Calculated properties

formula, space group, functional, bulk modulus [GPa]
Co2Ni5Al7, P2/m, MACE-MPA-0 (machine-learned potential), 175